DFT results

Mo4 S1 Se6 Te1 (space group P3m1), neutral Te interstitial (Te_{i}), 48-site supercell | r2SCAN+D3(BJ) (remark: doubtful: the cells may differ in a second way, such as a distortion that only some of them made, so their differences needn't come from the stated change) | largest shift of a host atom 1.675 Å
YNb3Fe8 (space group P3m1), neutral Fe vacancy (next to 6 Fe, 3 Nb and 3 Y), 36-atom cell | HSE06 | net spin moment of the cell 50.77 μB | largest spin moment on one atom 3.036 μB
Ca5Ge3O11 (space group P-1), P substituting for O (site 4 of 11), 1 in 22 | mTASK | net spin moment of the cell 1 μB | largest spin moment on one atom 0.400 μB
Ge1 Ru2 Ti1, slab cut parallel to the (110) plane, thickness ≈ 8 Å, Si substituted for the outermost Ge | r2SCAN | work function 4.37 eV
H1 K1 Na1 P1 (space group P3m1), Ba dopant on a K site (BaK), on 1 of 18 sublattice sites | r2SCAN | lattice constant a 4.978 Å | lattice constant c 4.353 Å | mean distance from the doped site to its 3 nearest neighbours 2.986 Å | change in volume per atom 1.270 %
Ag13 O25 S1 Sc13 (space group R3) | HSE06 | calculated widest gap near the Fermi level 3.489 eV | calculated gap between filled and empty levels 3.489 eV
Mo3 Si3 Ti2(010) (space group Ibam), 9.7 Å thick film | LDA | work function 4.88 eV
C2 O1 Ti3 (space group C2/m) | r2SCAN | lattice constant a 5.275 Å | lattice constant b 9.125 Å | lattice constant c 5.298 Å | density 5.073 g/cm³ | mean distance to the nearest neighbour 2.116 Å | β of the conventional cell 109.5 °